m-HfO2, Se dopant on an O site, charge +1, spin 1/2, on the O site with 3 Hf at a mean 2.08 Å, about C1 symmetry, nucleus: O with 3 Hf at 2.08 to 2.19 Å, 2.55 Å from the atom with the most spin / r²SCAN on HSE06 geometries (remark: this charge is never the stable one; in a test radical the isotropic part was over 25% off the all-electron value) / isotropic hyperfine parameter a for ¹⁷O -15.1 MHz / ¹⁷O dipolar hyperfine coupling T (A∥ = a_iso + 2T) -8.91 MHz
α-Al2O3, defect pair of an Y dopant on an Al site and a Zr dopant on an Al site, charge -1, spin 1, about C1 symmetry, nucleus: O with 2 Al at 1.73 to 1.81 Å, 1 Y at 2.10 Å and 1 Zr at 2.14 Å, 2.14 Å from the atom with the most spin / r²SCAN on HSE06 geometries (remark: in a test radical the isotropic part was over 25% off the all-electron value) / isotropic hyperfine parameter a for ¹⁷O -0.34 MHz / ¹⁷O dipolar hyperfine coupling T (A∥ = a_iso + 2T) 1.53 MHz
m-ZrO2, vanadium dopant on a Zr site, charge -2, spin 3/2, about C1 symmetry, nucleus: O with 2 Zr at 1.99 to 2.08 Å and 1 V at 2.17 Å, 2.17 Å from the atom with the most spin / HSE06 / isotropic hyperfine parameter a for ¹⁷O 2.87 MHz / ¹⁷O dipolar hyperfine coupling T (A∥ = a_iso + 2T) -0.15 MHz / quadrupolar coupling constant χ of oxygen-17 -0.86 MHz / asymmetry parameter η 0.45 / ∫(ρ↑ − ρ↓) dV over the atom's Voronoi cell 0.029 electrons / atomic s spin population ρs (PAW sphere) -0.001 electrons
rocksalt MgO, defect pair of a Li dopant on a Mg site and a Li dopant on a Mg site, charge -1, spin 1/2, about C2v symmetry, nucleus: O with 4 Mg at 2.04 to 2.06 Å and 2 Li at 2.10 to 2.11 Å, 3.12 Å from the atom with the most spin / PBEsol on HSE06 geometries (remark: HSE06, which gave the structure, may spread the hole too far) / isotropic hyperfine parameter a for ¹⁷O -4.70 MHz / ¹⁷O dipolar hyperfine coupling T (A∥ = a_iso + 2T) -14.6 MHz / quadrupolar coupling constant χ of oxygen-17 -1.59 MHz / ∫(ρ↑ − ρ↓) dV over the atom's Voronoi cell 0.097 electrons
HfSiO4 in I41/amd, defect pair of an Y dopant on a Hf site and an Y dopant on a Hf site, charge 0, spin 1, about C2h symmetry, nucleus: O with 1 Si at 1.59 Å, 1 Hf at 2.10 Å and 1 Y at 2.36 Å, 2.49 Å from the atom with the most spin, mean of 2 alike / r²SCAN on HSE06 geometries (remark: in a test radical the isotropic part was over 25% off the all-electron value) / isotropic hyperfine parameter a for ¹⁷O -0.93 MHz / ¹⁷O dipolar hyperfine coupling T (A∥ = a_iso + 2T) -2.66 MHz
HfZrO4 in Pc, Y on Zr's site next to a vacancy of O, polar orthorhombic phase, Hf and Zr in alternate (001) planes, charge +2, spin 1/2, on the O site with 1 Hf and 2 Zr at a mean 2.11 Å, about C1 symmetry, nucleus: O with 2 Hf at 2.11 to 2.14 Å, 1 O at 2.30 Å and 1 Y at 2.35 Å, with the most spin / PBEsol on HSE06 geometries / isotropic hyperfine parameter a for ¹⁷O -32.9 MHz / ¹⁷O dipolar hyperfine coupling T (A∥ = a_iso + 2T) -68.6 MHz / quadrupolar coupling constant χ of oxygen-17 -6.66 MHz / ∫(ρ↑ − ρ↓) dV over the atom's Voronoi cell 0.448 electrons
cubic Y2O3 in Ia-3, defect pair of an O vacancy and an Y vacancy, charge -2, spin 1/2, on the Y site with 6 O at a mean 2.28 Å, about C1 symmetry, nucleus: O with 4 Y at 2.23 to 2.38 Å, 2.25 Å from the atom with the most spin / DD-PBE0 on HSE06 geometries / isotropic hyperfine parameter a for ¹⁷O -8.90 MHz / ¹⁷O dipolar hyperfine coupling T (A∥ = a_iso + 2T) -1.40 MHz / ∫(ρ↑ − ρ↓) dV over the atom's Voronoi cell 0.011 electrons
anatase TiO2, Cr dopant on a Ti site, charge +1, spin 1/2, about Cs symmetry, nucleus: O with 1 Cr at 1.63 Å and 2 Ti at 2.24 to 2.35 Å, 1.63 Å from the atom with the most spin / PBEsol on HSE06 geometries / isotropic hyperfine parameter a for ¹⁷O 4.71 MHz / ¹⁷O dipolar hyperfine coupling T (A∥ = a_iso + 2T) 5.01 MHz / quadrupolar coupling constant χ of oxygen-17 1.75 MHz / ∫(ρ↑ − ρ↓) dV over the atom's Voronoi cell -0.089 electrons